Computed values

DFT-LDA predicts that O-deficient Sn-doped monoclinic ZrO2 (P21/c), 3.12% of cations replaced by Sn and 1.56% of O sites vacant without charge compensation (fully relaxed Zr31SnO63 supercell, one special quasi-random structure) (remark: not checked against measurements) has a calculated bandgap (counting any defect levels) of 2.32 eV.
HSE06 on r2SCAN+rVV10 geometries gives rutile TiO2 codoped with 1 Sc_Ti and 1 Ta_Ti per 8 f.u. (lowest-energy arrangement identified, zero stress, space group Cm (No. 8)) (remark: not checked against measurements; functionals give different space groups) a calculated bandgap of 3.58 eV.
DFT-LDA gives polar orthorhombic HfO2 (space group 29) with cation-site Al at 12.5% and compensating O vacancies on 3.12% of the O sublattice (fully relaxed Hf28Al4O62 supercell, one special quasi-random structure) (remark: not checked against measurements; a more distorted form of the stress-free polar phase is lower) a calculated bandgap (counting any defect levels) of 3.81 eV.
HSE06 on r2SCAN+rVV10 geometries predicts that Ge-doped wurtzite Al0.67Sc0.33N with Ge on 6.25% of cation sites and charge-compensating vacancies on 2.08% of cation sites (fully relaxed, one Al28Sc16Ge3N48 SQS, uniform switching through the layered hexagonal (P6_3/mmc) structure) has a calculated bandgap (at the transition state) of 3.23 eV.
HSE06 on r2SCAN+rVV10 geometries gives Yb-doped rocksalt GaN with 25% of the cation sites substituted (fully relaxed Ga36Yb12N48 supercell, one special quasi-random structure) (remark: this method missed its lab check; 4f levels left out) a calculated bandgap (counting any defect levels) of 2.67 eV.
DD-PBE0 on r2SCAN+rVV10 geometries gives perovskite LaScO3 ((110) film at +2% biaxial strain, space group Pnma) (remark: not checked against measurements) a calculated bandgap of 6.11 eV.
HSE06 on r2SCAN+rVV10 geometries predicts that polar orthorhombic HfO2 (space group 29) with cation-site Mg at 6.25% and compensating O vacancies on 3.12% of the O sublattice ((001) epitaxial film, 0% biaxial strain, alloy modeled by one Hf30Mg2O62 SQS) (remark: not checked against measurements) has a calculated bandgap (counting any defect levels) of 5.46 eV.
HSE06 on r2SCAN+rVV10 geometries gives wurtzite AlN co-doped with Ca (16.7% of cation sites) and Hf (16.7% of cation sites) (fully relaxed Al32Ca8Hf8N48 supercell, one special quasi-random structure) (remark: this method missed its lab check) a calculated bandgap (counting any defect levels) of 2.94 eV.
GGA-PBEsol gives rock salt GaN with Y on 16.7% of the cation sites (stress-free, one quasi-random Ga40Y8N48 cell) (remark: the same calculation in HSE06 missed its lab check) a calculated bandgap (counting any defect levels) of 1.35 eV.
HSE06 hybrid DFT gives wz-AlN with Y on 16.7% of all cation sites, added plane by plane to adjacent (0001) layers (Al40Y8N48 supercell, zero stress) (remark: this method missed its lab check) a calculated bandgap (counting any defect levels) of 4.06 eV.
DD-PBE0 on r2SCAN+rVV10 geometries gives (Y, F) co-substituted perovskite SrTiO3 (1 Y on Ti sites and 1 F on O sites per 8 formula units) (stress-free P1 structure, lowest-energy arrangement identified) (remark: not checked against measurements) a calculated bandgap of 3.95 eV.
HSE06 on r2SCAN+rVV10 geometries gives the tetragonal (P42/nmc) phase of HfO2 doped with B on 6.25% of cation sites, with 1.56% of the O sites vacant for charge compensation (fully relaxed Hf30B2O63 supercell, one special quasi-random structure) (remark: not checked against measurements; the tetragonal cell is distorted, and is tetragonal only on average) a calculated bandgap (counting any defect levels) of 5.87 eV.
DFT-LDA predicts that tetragonal (P42/nmc) HfO2 with Bi on 12.5% of the cation sites and compensating vacancies on 3.12% of the O sites (stress-free, one quasi-random Hf28Bi4O62 cell) (remark: not checked against measurements; the tetragonal cell is distorted, and is tetragonal only on average) has a calculated bandgap (counting any defect levels) of 3.26 eV.
DFT-LDA gives polar orthorhombic (Pca21) Hf0.5Zr0.5O2 ((001) epitaxial film, +1% biaxial strain, alloy modeled by one Hf16Zr16O64 SQS) (remark: not checked against measurements) a calculated bandgap of 4.04 eV.
HSE06 on r2SCAN+rVV10 geometries predicts that wurtzite GaN co-doped with Ca (12.5% of cation sites) and Zr (12.5% of cation sites) (fully relaxed, one Ga36Ca6Zr6N48 SQS, uniform switching through the layered hexagonal (P6_3/mmc) structure) has a calculated bandgap (at the transition state) of 2.31 eV.
GGA-PBEsol predicts that anatase TiO2 co-doped with 1 Er substituting for Ti and 1 interstitial H per 8 formula units (stress-free P1 structure, lowest-energy arrangement identified) (remark: not checked against measurements; 4f levels left out) has a calculated bandgap of 2.19 eV.